Computed values

| Compound | System | Functional | Remark | Hydrogen-to-deuterium isotope effect on the forward reaction rate at 125 °C | Hydrogen-to-deuterium isotope effect on the forward reaction rate at 400 °C | kH/kD for the reverse reaction at 125 °C | kH/kD for the reverse reaction at 400 °C |
|---|---|---|---|---|---|---|---|
| V_O near the nitrided SiO2/polar-face 4H-SiC interface | 0.4 Å into the amorphous SiO2 from interface 1, the Si face, (0001), of 4H-SiC against nitrided SiO2, total charge +1, reaction: Si-H-Si → Si-Si + H on a nearby anion | r2SCAN + harmonic transition-state theory | one path at one site in one model; only H's modes are counted; no tunnelling; not checked against measurements | 2.0 | 1.6 | 4.9 | 2.6 |
| near-interface Ge dangling bond with two O and one Ge back-bonds at GeO2 on Ge(001) (model 2) | 1.1 Å into the amorphous GeO2 from interface 1, total charge 0, reaction: Ge-H + H2O → Ge-OH + H2 | r2SCAN + harmonic transition-state theory | one path at one site in one model; an end point may not be fully relaxed; only H's modes are counted; no tunnelling; not checked against measurements | 5.0 | 2.8 | 2.8 | 2.3 |